Q: What does PBEsol give for the (100) surface of HfRu2Si2 (I4/mmm) (6.1 Å film)?
A: The work function is 4.7 eV.

Q: What does PBEsol give for a neutral vacant Si site ($\mathrm{Va_{Si}}$) (4-fold site) in Ca$_{2}$Cu$_{4}$GaSi$_{3}$ (P-4m2, #115) (30-atom supercell)?
A: The density of states within about 0.4 eV of the Fermi level is 0.425 states/eV per atom.

Task: estimate the PBEsol result for a (010) slab of BiNbO$_{4}$ (bismuth niobate) (C2/c, #15) (t$_{film}$ = 5.6 Å).
Answer: electron affinity 4.8 eV

Q: What does HSE06 give for a neutral vacant H site ($\mathrm{Va_{H}}$) in AgHS (C2/m, #12) (24-atom cell, chemical potentials of the pure elements) (remark: doubtful: it includes the strain energy of another functional's geometry)?
A: The formation energy is 1.5 eV.

Task: estimate the PBEsol result for Zr$_{6}$Co$_{6}$LiNi$_{2}$ (Immm, #71).
Answer: volume 15 Å³/atom

Task: estimate the rev-vdW-DF2 result for Bi at the Te position ($\mathrm{Bi_{Te}}$) (next to 2 Ge, 3 In and 1 Sn) in In$_{2}$SnGeTe$_{4}$ (P2/m, #10) (6.25% Bi doping).
Answer: density of states within about 0.4 eV of the Fermi level 0.443 states/eV per atom

Task: estimate the LDA result for a (010) slab of VMo$_{3}$ (Immm, #71) (t$_{film}$ = 10.9 Å).
Answer: density of states within about 0.2 eV of the Fermi level 0.819 states/eV per atom

Task: estimate the HSE06 result for Hg at the Li position ($\mathrm{Hg_{Li}}$) in LiBeSb (Cmc2$_{1}$, #36) (1 in every 8 substituted).
Answer: substitution energy 3.0 eV